Simulation summary

a single Cl-for-O substitution in an amorphous InGaZnO4 model obtained by cooling at 3 K ps⁻¹ (mean value over the sites) was studied in DD-PBE0 (remark: a learned potential made the glass; not checked against measurements; some of the neutral vacancies are shallow in r2SCAN, and may ionise in a larger cell), where its Fermi level, counted upwards from the conduction band minimum, at which the ion takes two electrons and parts into a neutral O vacancy and a distant ion (charge +1) equals 0.11 eV.